Within r2SCAN with the gap of HSE06, with independent particles, rhombohedral RbTbSe₂ [R3̄m] is found to have a film's extinction coefficient k at 365 nm of 0.10 and a film's refractive index n at 365 nm of 2.99.